According to DFT (r2SCAN), an O atom (bonded to 1 Ga and 2 Zn; 2.78 Å from the defect) at an O vacancy holding two H (charge +2; as one H on metal and a hydroxyl; the missing O was bonded to 2 In, 1 Ga and 1 Zn; nearest metals Ga at 1.7 Å, Zn at 2.0 Å, In at 2.6 Å, In at 2.9 Å and Ga at 3.1 Å) in underdense amorphous InGaZnO$_4$ of density 5.53 g/cm³ (remark: such values missed their lab check; a learned potential made the glass; the sign means little, as η is near 1) has a quadrupole coupling C_Q of ¹⁷O of -5.27 MHz and a field-gradient asymmetry η of 0.99.
According to ωB97M-V//r2SCAN+rVV10, H2S adsorbed on amorphous SiO2 with 2.1 OSiMe3 and 2.1 OH per nm² (coverage 0.69 per nm², intact) (remark: not checked against measurements; one small patch, and a learned potential made the glass; the surface is metastable, as it has a lower form) has an adsorption energy (negative if bound) of -0.34 eV.